With HSE06 on r²SCAN geometries, we obtain for an O atom (bonded to 3 In and 1 Ga; 3.47 Å from the defect) at an O vacancy holding two H (charge +2; as one H on metal and a hydroxyl; the missing O was bonded to 1 In, 1 Ga and 1 Zn; nearest metals Zn at 1.9 Å, Ga at 2.0 Å, In at 2.5 Å, Ga at 2.7 Å and Ga at 3.1 Å) in amorphous InGaZnO4 (a-InGaZnO4) (remark: such values missed their lab check; a learned potential made the glass; the sign means little, as η is near 1) a nuclear quadrupole coupling constant C_Q of ¹⁷O of -2.36 MHz.